Computed values

Compound & Symmetry & Case & Functional & Remark & Mean defect scattering rate of 2 THz phonons [ns⁻¹] & Mean defect scattering rate of 3 THz phonons [ns⁻¹] & Mean defect scattering rate of 4 THz phonons [ns⁻¹] & Mean defect scattering rate of 6 THz phonons [ns⁻¹] & Mean defect scattering rate of 8 THz phonons [ns⁻¹] & Mean defect scattering rate of 12 THz phonons [ns⁻¹] \\
\hline
3C-SiC & F-43m & Li on C's site, charge +3, Li relaxed off the site, like an interstitial beside a vacancy, no free-carrier scattering, 1e20 defects/cm³ & HSE06 (partly with r2SCAN force constants) + T-matrix and Boltzmann transport & the same calculation in r2SCAN missed its lab check on dopants that give free carriers; the defect's scattering is probably a little low; from a small supercell, whose images affect the defect strongly & 0.48 & 3.6 & 25 & 280 & 130 & 120 \\